At the CHGNet 0.3.0+D3(BJ) (machine-learned potential) level, ordered Hf₀.₂Zr₀.₈S₀.₆Se₁.₄ in P3m1, trigonal (+3% uniaxial strain along [11-20]) (remark: without LO-TO splitting) shows an ω_max(Γ) of 286 1/cm.